First-principles data

1. LaMg2Ni9 [R-3m, no. 166]: r²SCAN permittivity at 633 nm (ε1) -7.8, permittivity at 633 nm (ε2) 23
2. Ca2Pd2ZnAl [Ibam, no. 72]: r²SCAN permittivity at 633 nm (ε1) -10, permittivity at 633 nm (ε2) 13
3. CaNi3Ge2 [P6/mmm]: r²SCAN permittivity at 633 nm (ε1) -4.7, permittivity at 633 nm (ε2) 12
4. Pd2PTe2 [P63/mmc]: r2SCAN+rVV10 permittivity at 633 nm (ε1) -11, permittivity at 633 nm (ε2) 20
5. Rh6In5Ga [Cmmm, no. 65]: r²SCAN permittivity at 633 nm (ε1) 0.63, permittivity at 633 nm (ε2) 17
6. Zr2IrAs [P2_1/m, no. 11]: r²SCAN permittivity at 633 nm (ε1) 8.5, permittivity at 633 nm (ε2) 18
7. CaPd2Ge [Cmcm, no. 63]: r²SCAN permittivity at 633 nm (ε1) -5.8, permittivity at 633 nm (ε2) 16
8. Ca5Au4 [P2_1/c, no. 14]: r²SCAN permittivity at 633 nm (ε1) -12, permittivity at 633 nm (ε2) 10
9. Sc5Ni9Si7 [P-6, no. 174]: r²SCAN permittivity at 633 nm (ε1) 1.7, permittivity at 633 nm (ε2) 20
10. TiCuP [Pnma, no. 62]: r²SCAN permittivity at 633 nm (ε1) 1.3, permittivity at 633 nm (ε2) 15
11. Sc3Zr4Al [Immm, no. 71]: r²SCAN permittivity at 633 nm (ε1) 1.3, permittivity at 633 nm (ε2) 25
12. Ti7Al [Fm-3m, no. 225]: r²SCAN permittivity at 633 nm (ε1) -1.7, permittivity at 633 nm (ε2) 19
13. ZrCuP [P-6m2]: r²SCAN permittivity at 633 nm (ε1) 2.6, permittivity at 633 nm (ε2) 19
14. Y3Ag2In3 [P-62m, no. 189]: r²SCAN permittivity at 633 nm (ε1) -6.4, permittivity at 633 nm (ε2) 14
15. TmPtIn [P-62m, no. 189]: r²SCAN permittivity at 633 nm (ε1) 5.3, permittivity at 633 nm (ε2) 17
16. Sr2Pd3AlSn4 [P-4m2, no. 115]: r²SCAN permittivity at 633 nm (ε1) -3.8, permittivity at 633 nm (ε2) 12
17. ZrSn2 [Fddd, no. 70]: r²SCAN permittivity at 633 nm (ε1) 5.2, permittivity at 633 nm (ε2) 22
18. Ca3Pd7As4 [C2/m]: r²SCAN permittivity at 633 nm (ε1) 1.4, permittivity at 633 nm (ε2) 14
19. LaScAl4 [R-3m]: r²SCAN permittivity at 633 nm (ε1) -2.8, permittivity at 633 nm (ε2) 29
20. AcIrZn [P6_3/mmc, no. 194]: r²SCAN permittivity at 633 nm (ε1) 2.2, permittivity at 633 nm (ε2) 27
21. LaRu2AsN [Cmcm]: r²SCAN permittivity at 633 nm (ε1) 2.1, permittivity at 633 nm (ε2) 24
22. MnCoSi2 [P4/mmm]: r²SCAN permittivity at 633 nm (ε1) 4.3, permittivity at 633 nm (ε2) 20
23. RhNb3Se6 [P6_322, no. 182]: r²SCAN permittivity at 633 nm (ε1) 11, permittivity at 633 nm (ε2) 11
24. La2RhPd [Amm2, no. 38]: r²SCAN permittivity at 633 nm (ε1) 1.6, permittivity at 633 nm (ε2) 23
25. NiPt3Cu12 [P4/mmm, no. 123]: r²SCAN permittivity at 633 nm (ε1) -11, permittivity at 633 nm (ε2) 18
26. Ca2Pd4InSn3 [P-4m2, no. 115]: r²SCAN permittivity at 633 nm (ε1) -12, permittivity at 633 nm (ε2) 12
27. LuRhGe [Pnma, no. 62]: r²SCAN permittivity at 633 nm (ε1) 5.1, permittivity at 633 nm (ε2) 13
28. Sc2Rh2Zn15 [R-3m, no. 166]: r²SCAN permittivity at 633 nm (ε1) -8.7, permittivity at 633 nm (ε2) 16
29. Ta5GeB2 [I4/mcm, no. 140]: r²SCAN permittivity at 633 nm (ε1) 3.7, permittivity at 633 nm (ε2) 21
30. CoFeS4 [P2/m, no. 10]: r²SCAN permittivity at 633 nm (ε1) 13, permittivity at 633 nm (ε2) 9.5
31. La4Zn3Si [P4/mmm]: r²SCAN permittivity at 633 nm (ε1) -3.4, permittivity at 633 nm (ε2) 22
32. Ta2Nb2Tc [I4/mmm, no. 139]: r²SCAN permittivity at 633 nm (ε1) 0.06, permittivity at 633 nm (ε2) 25